DFT results

When a Cr atom occupying a Cd lattice site (Cr$_{Cd}$) in wurtzite-stannite Cu$_2$CdSiS$_4$ (1-in-4 replacement) is calculated with BEEF-vdW, the net spin moment of the cell is 4 μB and the largest spin moment on one atom is 3.632 μB.
When MgNiO$_3$ (100) (Pnma) (5.1 Å thick film) is calculated with HSEsol, the calculated band gap is 1.5 eV.
When a neutral missing Se atom (V$_{Se}$) (site 4 of 4) in Hf$_3$TaS$_4$Se$_4$ (Cm) (cell size N$_{atoms}$ = 24) is calculated with optB88-vdW, the density of states within about 0.4 eV of the Fermi level is 0.450 states/eV per atom.
When BaPt$_4$As$_6$ (C2/c) is calculated with TASK, the calculated widest gap near the Fermi level is 0.563 eV and the calculated gap between filled and empty levels is 0.563 eV.
When SrCa$_2$MgAu$_4$ (R$\bar{3}$m) is calculated with hybrid DFT (HSE06) (remark: doubtful: it includes the strain energy of another functional's geometry), the energy of formation is -0.6 eV per atom.
When ScPdGa (P$\bar{6}$m2) is calculated with MACE-MPA-0 (machine-learned potential) (remark: without LO-TO splitting), the top optical phonon is 210 cm⁻¹.
We ran r2SCAN+rVV10 on a Pb atom occupying a Sc lattice site (Pb$_{Sc}$) (site 2 of 4) in YSc$_4$InN$_6$ (Pm) (1-in-16 replacement) and found that its substitution energy is 7.1 eV.
We ran r2SCAN+SOC on the (110) surface of ZrTa4C5 (I4/mmm) (9.0 Å film) (remark: doubtful: it includes the strain energy of another functional's geometry) and found that its surface energy is 1.5 J/m².
We ran r2SCAN+D3(BJ) on a Te atom occupying a Se lattice site (Te$_{Se}$) (site 1 of 3) in Sn$_2$PtS$_3$Se$_3$ (P3m1) (1-in-12 replacement) and found that its calculated widest gap near the Fermi level is 0.365 eV and its calculated gap between filled and empty levels is 0.365 eV.
When NiGa4Al (I4/mcm) is calculated with DFT (r2SCAN) (remark: doubtful), the density of states within about 0.4 eV of the Fermi level is 0.192 states/eV per atom.
When a (110) thin film of WNi$_2$ (roughly 11 Å in thickness, a {111} face of the cubic parent, outermost nickel substituted with palladium) is calculated with DFT-PBEsol, the density of states within about 0.2 eV of the Fermi level is 0.706 states/eV per atom.
When neutral F at an interstitial site (F$_{i}$) in Li$_3$TaSSe$_3$ (R3m) (cell size N$_{atoms}$ = 32) is calculated with DD-r2SCANH, the calculated widest gap near the Fermi level is 2.966 eV, the net spin moment of the cell is 1 μB and the largest spin moment on one atom is 0.290 μB.
We ran OFR2 on NpTe (Fm-3m) and found that its net moment is 2.2 μB per atom.
When Ti$_3$Pt (Pm$\bar{3}$n) is calculated with DFT (r2SCAN), the lattice constant a is 5.022 Å, the density is 8.878 g/cm³, the mean distance to the nearest neighbour is 2.585 Å and the mean distance from Ti to its 14 nearest neighbours is 2.918 Å. Experimentally, it has a = 5.033 Å (A15).
We ran MACE-MPA-0 (machine-learned potential) on K$_3$InBr$_4$ (100) (I4/mmm) (16.3 Å thick film) and found that its surface energy is 0.1 J/m².
We ran DFT (r2SCAN) on a neutral missing In atom (V$_{In}$) (12-fold site) in CaPdIn$_5$ (P4/mmm) (28-atom cell, μ$_i$ = μ$_i$(pure element)) and found that its defect formation energy is 1.0 eV.
We ran DFT-PBEsol on a neutral Ba vacancy in BaCa2LaCu (P4/mmm) (30-atom cell) and found that its density of states within about 0.4 eV of the Fermi level is 1.172 states/eV per atom.
We ran DFT (r2SCAN) on the (110) surface of V3S4 (C2/m) (6.1 Å film) (remark: not the ground state; doubtful) and found that its net moment is 0.3 μB per atom.
We ran DFT (r2SCAN) on As substituting for S (next to 4 Zn) in MgZn2S3 (P31m) (1 in 18) and found that its net spin moment of the cell is 0.999 μB and its largest spin moment on one atom is 0.251 μB.
When a neutral Sn-on-Ca antisite (site 1 of 3) in Ca5Au2Sn (Fmmm) (32-atom cell) is calculated with DFT (r2SCAN), the density of states within about 0.4 eV of the Fermi level is 0.582 states/eV per atom.
When a Bi atom occupying a Sn lattice site (Bi$_{Sn}$) (5-fold site) in LaNiAuSn$_2$ (Cmme) (1-in-12 replacement) is calculated with SG4, the density of states within about 0.4 eV of the Fermi level is 0.424 states/eV per atom.
When a Cr atom occupying an Ir lattice site (Cr$_{Ir}$) in Ca$_4$IrO$_6$ (R$\bar{3}$c) (1-in-4 replacement) is calculated with DFT-PBEsol, the net spin moment of the cell is 3.1 μB and the largest spin moment on one atom is 1.543 μB.
When TaSn$_2$ (I4/mcm) is calculated with rVV10 (remark: doubtful: it includes the strain energy of another functional's geometry), the energy of formation is 0.1 eV per atom.
We ran DFT-PBEsol on a F atom occupying a Cl lattice site (F$_{Cl}$) (3-fold site) in Na$_2$Mn$_3$Cl$_8$ (R$\bar{3}$m) (1-in-16 replacement) and found that its lattice constant a is 7.265 Å, its lattice constant c is 19.63 Å, its mean distance from the doped site to its 3 nearest neighbours is 2.187 Å and its change in volume per atom is -1.403 %.